Simulation summary

Crystal & System & Theory & Mean bond distance of the stretching bonds [angstrom] & Cartesian interatomic force constant along the bond [eV/Å²] \\
\hline
α-cristobalite SiO$_{2}$(101) slab bearing 4.9 single silanols (≡Si-OH) per square nanometer of surface & band of the Hf-O stretch of OH bonded to Hf (mixed with the motion of the slab's own bonds; the highest in wavenumber of 3 such; one mode per cell) at the reacting site before the step Hf-O-H* + SiH(NMe2)3 → Hf-O-SiH(NMe2)2* + HNMe2 (earlier: HfCl4 binds at O-H and loses Cl as HCl, then H2O replaces the grafted group's Cl with OH, releasing HCl (three times)), 1.6 nm² per periodic cell & r2SCAN+rVV10 & 1.916 & 25.1 \\